| Formula | System | Theory | Remark | Result |
|---|---|---|---|---|
| TaO(NH2)2(g) dissociating to TaO(NH2)(g) and NH2(g) | - | ωB97M-V//ωB97X-D3(BJ) | not checked against measurements; spin-contaminated | BDE(0 K) 4.61 eV |
| second transition state in the aqueous cleavage of the Ge-Ge bond of Ge(GeH3)(OH)2-GeH3 (a cluster model of germanium) by NH3 | 3 further explicit waters, etchant at 1 mol/L, direct path with no adduct; at this point: H transfer | B3LYP-D4/C-PCM | - | length of the Ge–Ge bond to the leaving group 4.132 Å; imaginary-mode frequency νi (magnitude) 1372 1/cm |
| Al(acac)Cl adsorbed on Al-terminated θ-CuAl2(001) | acac: acetylacetonate | RPBE//rev-vdW-DF2 | the same calculation in rev-vdW-DF2 missed its lab check; the surface itself rearranges | formation energy relative to Al(s), CH4(g), H2O(g), HCl(g) and H2(g) 3.07 eV |
| gas-phase dissociative electron attachment e⁻ + YMe2(OH) → YMe(OH) + CH3⁻ | - | B2GP-PLYP-D3(BJ)//ωB97X-D3(BJ) | not checked against measurements | thermochemical reaction threshold ΔE(0 K) 2.72 eV |